Simulation summary

a-Al2O3 (F coverage: 7.2 nm⁻²), reaction F* + HfCl4 → Cl* + HfFCl3 at a full inhibitor layer of aniline (bound by aniline → aniline*; 0.9 per nm²), supercell area of 1.11 nm²
functional: HSE06-D3(BJ)//r2SCAN+rVV10
remark: not checked against measurements; in the adsorbed product the ligand only bridges to the surface; one patch of a glass that a learned potential made; the slab has a lower form
reaction energy from the separated reactants to the adsorbed products: -1.45 eV

bare molybdenum(110), reaction CH3O3S* → CH3O2S* + O* at a full inhibitor layer of methanesulfonic acid (bound by MeSO3H → CH3SO3* + ½ H2; 5.9 per nm²), supercell area of 1.54 nm²
functional: optB88-vdW//r2SCAN+rVV10
remark: r2SCAN+rVV10 missed its lab check on layers' densities and losses; the products may lie far above their lowest places
ΔE_rxn to the adsorbed products: 0.15 eV

bare tungsten(110), reaction MoCl5 → MoCl4* + Cl* at a full inhibitor layer of imidazole (bound by imidazole → C3H3N2* + ½ H2; 6.1 per nm²), cell footprint 1.48 nm², gas pressure set to 10 Pa
functional: transition-state theory on rev-vdW-DF2//r2SCAN+rVV10
remark: not checked against measurements; each molecule is taken to wait as the bound ion; the adsorbed precursor is ionized, so this holds only at about one per cell; the inhibitors move aside, over an unknown barrier; with estimated vibrations
log10 of the rate constant from the adsorbed state in s⁻¹ at 400 °C: -0.9

OCH3-terminated α-cristobalite SiO2(101) (4.9 OCH3/nm²), reaction OMe* + RuO4 → RuO4(OMe)* (bound by one of its O in the place of that OMe), supercell area of 1.63 nm²
functional: HSE06-D3(BJ)//r2SCAN+rVV10
remark: not checked against measurements
reaction energy from the separated reactants to the adsorbed products: 0.76 eV

clean TiN (100) facet, reaction Ru(tmm)(CO)3 → Ru(tmm)(CO)2* + CO* (Ru(tmm)(CO)3 = tricarbonyl(trimethylenemethane)ruthenium) at a full inhibitor layer of p-toluidine (bound by toluidine → C7H8N* + ½ H2; 5.6 per nm²), less one molecule per cell,, cell footprint 1.78 nm², gas pressure set to 10 Pa
functional: transition-state theory on rev-vdW-DF2//r2SCAN+rVV10
remark: not checked against measurements; from a constrained structure, not a true saddle; its electronic state is in doubt; the final products' energy is unknown; with estimated vibrations
log10 of the site-normalized net reaction rate in s⁻¹ at 150 °C, with competing channels neglected: -58.2
log10 of the site-normalized net reaction rate in s⁻¹ at 250 °C, with competing channels neglected: -47.5
log10 of the site-normalized net reaction rate in s⁻¹ at 350 °C, with competing channels neglected: -40.3

a-HfO2 with a surface OH coverage of 6.7 per nm², reaction O-H* + Hf(NMe2)4 → O-Hf(NMe2)3* + HNMe2 (Hf(NMe2)4 = tetrakis(dimethylamido)hafnium) at a full inhibitor layer of benzoic acid (bound by PhCOOH + OH* → C7H5O2* + H2O; 5.0 per nm²), less one molecule per cell,, supercell area of 1.19 nm²
functional: r2SCAN+rVV10
remark: not checked against measurements; a surface atom is drawn up, over an unknown barrier; one patch of a glass that a learned potential made; the inhibitors move aside, over an unknown barrier
reaction energy from the separated reactants to the adsorbed products: 1.07 eV

hydroxylated monoclinic ZrO2(-111), with 4.5 bridging OH per nm², reaction Ru(C6H6)(chd) → Ru(C6H6)* + chd (Ru(C6H6)(chd) = (benzene)(1,3-cyclohexadiene)ruthenium), 1.33 nm² cell, gas at 10 Pa
functional: transition-state theory on optB88-vdW//r2SCAN+rVV10
remark: r2SCAN+rVV10 missed its lab check on sticking probabilities; a lower path may exist
log10 of the site-normalized net reaction rate in s⁻¹ at 150 °C, with competing channels neglected: -13.6
log10 of the site-normalized net reaction rate in s⁻¹ at 250 °C, with competing channels neglected: -11.2
log10 of the site-normalized net reaction rate in s⁻¹ at 350 °C, with competing channels neglected: -9.6
log10 of the site-normalized net reaction rate in s⁻¹ at 450 °C, with competing channels neglected: -8.4

native oxide of Co metal (wurtzite CoO(0001) model, 5.7 bridging OH groups per nm²), reaction C4H12NOSi* + H* → C4H13NOSi at a full inhibitor layer of bis(dimethylamino)dimethylsilane (bound by SiMe2(NMe2)2 + H* → SiC4H12N* + C2H7N; 2.8 per nm²), supercell area of 1.40 nm²
functional: rev-vdW-DF2//r2SCAN+rVV10
remark: r2SCAN+rVV10 missed its lab check on layers' densities and losses; this method nearly closes the oxide's gap
ΔE_rxn to the adsorbed products: 1.08 eV
energy of reaction to the separated products: 1.74 eV
energy cost of desorbing the volatile by-product: 0.66 eV

bare copper(111), reaction Ru(dmpd)2 → C14H21Ru* + H* (by C-H scission; Ru(dmpd)2 = bis(2,4-dimethylpentadienyl)ruthenium) at a full inhibitor layer of aniline (bound by aniline → C6H6N* + ½ H2; 5.4 per nm²), less one molecule per cell,, supercell area of 1.48 nm²
functional: r2SCAN+rVV10
remark: not checked against measurements
transition-state energy relative to the separated reactants: 2.80 eV
activation barrier from the adsorbed state: 3.38 eV
ΔE_TS, inhibited minus uninhibited surface, each at its best site: 2.79 eV

bare ruthenium(0001), reaction Ru(EtCp)2 → C14H17Ru* + H* (by C-H scission; Ru(EtCp)2 = bis(ethylcyclopentadienyl)ruthenium) at a full inhibitor layer of (3-aminopropyl)triethoxysilane (bound by APTES → SiC9H22NO3* + ½ H2; 1.3 per nm²), less one molecule per cell,, supercell area of 1.57 nm²
functional: rev-vdW-DF2//r2SCAN+rVV10
remark: not checked against measurements
reaction energy from the separated reactants to the adsorbed products: -1.80 eV

Si(100)-(2×1), with one NH2 and one H on each dimer, and every NH2 on the same side of the row, reaction N-H* + MoO2Cl2 → N-MoO2Cl* + HCl at a full inhibitor layer of butanethiol (bound by BuSH + NH2* → C4H9S* + NH3; 3.4 per nm²), less one molecule per cell,, 1.18 nm² cell
functional: r2SCAN+rVV10
remark: not checked against measurements
reaction energy from the separated reactants to the adsorbed products: 0.04 eV
reaction energy including product desorption, relative to the separated reactants: 0.32 eV

bare Ru(0001) vs. a-Ta2O5 (4.7 OH/nm²), initial uptake of tris(acetylacetonato)ruthenium with no inhibitor, precursor gas at 10 Pa
functional: transition-state theory on optB88-vdW//r2SCAN+rVV10 (no better than guessing on published processes)
remark: r2SCAN+rVV10 missed its lab check on sticking probabilities; first steps on ideal surfaces, not a film's selectivity; one patch of a glass that a learned potential made; the limits are for a further step that takes 1 s or no time; the slab has a lower form; this approach missed its lab check on selectivity; uptake on Ru(0001) may be too high
lower bound on the orders of magnitude by which uptake is faster on Ru(0001) than on Ta2O5 at 250 °C: 0.0
upper end of the range of log10(rate on Ru(0001) / rate on Ta2O5) for uptake at 250 °C: 4.9